First-principles data

Cd2HgS2Te [I-4m2]
functional: Stillinger-Weber (force field)
bulk elastic modulus: 55 GPa

NTiV2 [P4/nmm]
functional: GGA-PBEsol
bulk elastic modulus: 229 GPa

AlMg2NaS2Se2 [Fmm2]
functional: MACE-MPA-0 (machine-learned potential)
bulk elastic modulus: 41 GPa

Au4InSnSb2 [I4/mmm]
functional: MACE-MPA-0 (machine-learned potential)
bulk elastic modulus: 64 GPa